Calculated properties

a 3-atom Au cluster on monolayer h-BN, lowest form found, unreacted with the surface; GGA-PBEsol (remark: the same calculation in r2SCAN+rVV10 missed its lab check); average adatom–adatom binding energy per atom of the cluster, isolated-adatom reference (positive = attractive): 1.34 eV; single-atom removal energy, referenced to an isolated adatom on the surface: 1.21 eV; energy per atom relative to the bulk metal: 1.98 eV; binding energy per atom relative to free atoms (positive = bound): 1.75 eV
pair of neutral Rb and Cs atoms in vacuum, zero of energy at infinitely separated atoms, lowest electronic state obtained; scalar-relativistic LDA (remark: not checked against measurements); potential energy of interaction with the atoms 0.8 Å apart: 610.3 eV; potential energy of interaction with the atoms 0.9 Å apart: 393.0 eV; potential energy of interaction with the atoms 1 Å apart: 265.8 eV; potential energy of interaction with the atoms 1.1 Å apart: 185.6 eV; potential energy of interaction with the atoms 1.2 Å apart: 131.9 eV; potential energy of interaction with the atoms 1.3 Å apart: 94.28 eV
AlCl3 adsorbed on Cu(100), with half a layer of Cl in fourfold hollows (c(2×2)), coverage 0.99 per nm², intact; r2SCAN+rVV10 (remark: not checked against measurements); ΔE_ads relative to ½ Al₂Cl₆(g): 0.02 eV
amorphous In-Ga-Zn-O (In:Ga:Zn = 10:1:1), O atom (bonded to 3 In and 1 Zn at 2.04 to 2.24 Å), melt-quench model no. 4, without defects; r2SCAN with semicore states (remark: such values missed their lab check; a learned potential made the glass; the sign means little, as η is near 1); C_Q(¹⁷O): -1.84 MHz
gas-phase dissociative ionization e⁻ + InMe(NMe2) → InMe + NMe2⁺ + 2 e⁻; B2GP-PLYP-D3(BJ)//ωB97X-D3(BJ) (remark: not checked against measurements; a ground state's spin is unsure; the ion is taken intact, though it has a lower isomer); E_th (thermochemical, 0 K): 9.87 eV
the reaction AlCl3* → AlCl2* + Cl* on Al-terminated RuAl(100); harmonic transition-state theory on optB88-vdW//rev-vdW-DF2 (remark: the same calculation in rev-vdW-DF2 missed its lab check on barriers; no saddle was found on the path); log10(k_f/s⁻¹) at 200 °C: 8.1; log10(k_f/s⁻¹) at 300 °C: 9.2; log10(k_f/s⁻¹) at 400 °C: 10.0; base-10 logarithm of the per-site reverse rate constant in s⁻¹ at 300 °C and unit coverages: 12.2; common logarithm of the reaction probability per molecule striking the surface from the gas at 300 °C: 0.0
the gas-phase dissociative ionization e⁻ + Sb(SiMe3)3 → Sb(SiMe3)2 + SiMe3⁺ + 2 e⁻; PBE0-D3(BJ)//ωB97X-D3(BJ) (remark: not checked against measurements); E_th (thermochemical, 0 K): 8.97 eV
sinoite (Si₂ON₂), Alᵢ, optimal growth conditions for doping, Al at -1.27 eV on a chemical-potential scale where the pure element is 0; r2SCAN with HSE06 band edges (remark: a lower state may be missing; an unsure finite-size correction; not checked against measurements); formation energy at the VBM for charge state +3: -2.88 eV; formation energy at the VBM for charge state +2: -0.73 eV; formation energy at the VBM for charge state -3: 21.56 eV
gas-phase dissociative electron attachment e⁻ + HfCl3(NMe2) → HfCl2(NMe2)⁻ + Cl; PBE0-D3(BJ)//ωB97X-D3(BJ) (remark: not checked against measurements); E_th (thermochemical, 0 K): 4.52 eV
gas-phase electron-impact dissociative ionization e + GaHI₂ → GaI₂⁺ + H + 2e; r2SCAN-D4//ωB97X-D3(BJ) (remark: not checked against measurements); E_th (thermochemical, 0 K): 10.43 eV
bond scission in adsorbed CH₂OH yielding HCHO* + H* on the Si/Ti-terminated (131) plane of the C54 polymorph of TiSi₂ (Miller indices for a < b < c); harmonic transition-state theory on rev-vdW-DF2 (remark: this method missed its lab check on barriers); log10(k_f/s⁻¹) at 200 °C: 8.7; log10(k_f/s⁻¹) at 300 °C: 9.3; log10(k_f/s⁻¹) at 400 °C: 9.8; base-10 logarithm of the per-site reverse rate constant in s⁻¹ at 300 °C and unit coverages: 2.9
amorphous In-Ga-Zn oxide (In:Ga:Zn = 2:1:1), O atom (bonded to 2 In and 2 Ga; to 1 In and 2 Ga without the defect; 3.02 Å from the defect) at an O vacancy holding one H (charge -1; as H on metal; the missing O was bonded to 1 In, 1 Ga and 2 Zn; nearest metals In at 1.8 Å, Zn at 2.0 Å, Zn at 2.3 Å, Ga at 2.7 Å and Ga at 3.5 Å); r2SCAN meta-GGA (remark: such values missed their lab check; a learned potential made the glass; it may ionize in a larger cell; metals trap two of the electrons, and in HSE06 such forms are almost never as stable as charge +1); C_Q(¹⁷O): 3.50 MHz; η_Q: 0.86
the bcc Mo(110) / 28.5 O atoms per nm² / bcc Mo(110) junction, listed from the bottom up, close-packed rows parallel; PBEsol + Landauer transport (remark: the same calculation in r2SCAN missed its lab check on sharp joins of pure metals; an idealized interface; its magnetic state is unsure; a lower structure may exist); area-normalized resistance: 5.77 fΩ m²; average probability of electron reflection: 87.3 %; area-normalised Landauer conductance, G/A: 0.1514 ×10¹⁵ S/m²
bulk LaF3 [P-3c1], etch reaction LaF3(s) + 3 C2H6(g) → La(C2H5)3(g) + 3 HF(g); HSE06-D3(BJ)//r2SCAN+rVV10 (remark: only r2SCAN+rVV10 has a lab check's verdict); overall reaction energy per atom removed: 12.44 eV
amorphous In-Ga-Zn-O (In:Ga:Zn = 3:1:1), In atom (bonded to 5 O and 1 H; to 6 O without the defect; 1.84 Å from the defect) at an O vacancy holding one H (charge +1; as H on metal; the missing O was bonded to 2 In and 1 Zn; nearest metals In at 1.8 Å, Zn at 1.9 Å, In at 2.1 Å, In at 3.3 Å and Zn at 3.4 Å); r2SCAN meta-GGA (remark: not checked against measurements; a learned potential made the glass; includes a lasting rearrangement of the glass; without the cell's charged background, about 0.2 eV higher per unit of positive charge; with the core hole its sign may differ); In 1s binding energy shift in the initial-state approximation, relative to the In mean in the pristine film: -0.25 eV; initial-state chemical shift of the In 1s XPS binding energy from the same atom's defect-free value: 0.28 eV
glassy InGaZnO₄, In atom (bonded to 6 O; 2.70 Å from the defect) at interstitial H (charge +1; as a hydroxyl; nearest metals In at 2.5 Å, In at 2.7 Å, Ga at 2.7 Å, Ga at 2.9 Å and In at 3.1 Å); HSE06 on r2SCAN geometries (remark: such values missed their lab check, which had only other elements; a learned potential made the glass); ¹¹⁵In quadrupolar coupling constant C_Q: -107 MHz